DFT results

| Crystal | Space group | Functional | Mean energy of a set of vacancies [eV] |
|---|---|---|---|
| alpha-ThSi2-type lanthanum disilicide | - | DFT (PBEsol) | 0.99 |
| Pr₂ScSi₂ | P4/mbm | DFT (r2SCAN) | 2.03 |
| ScNbSi | P4/nmm | DFT (r2SCAN) | 2.59 |
| Ca2Rh12Sb7 | P-6 | DFT (r2SCAN) | 1.00 |
| Zr₆Cr₇ | C2/m | DFT (r2SCAN) | 2.21 |
| Mn₄FeGe | Cmmm | DFT (r2SCAN) | 1.06 |
| L21 Ir₂MnGa | - | DFT (r2SCAN) | 1.12 |
| NdThCo₄ | Pmmm | DFT (r2SCAN) | 1.79 |
| BaAg₂Bi₂ | P4/nmm | DFT (r2SCAN) | 0.72 |
| MgPd₂Ag | Fm3̄m | DFT (r2SCAN) | 1.02 |
| HoMgCd | P6̄2m | DFT (r2SCAN) | 1.57 |
| ScFe₃Si₂ | P6/mmm | DFT (r2SCAN) | 2.45 |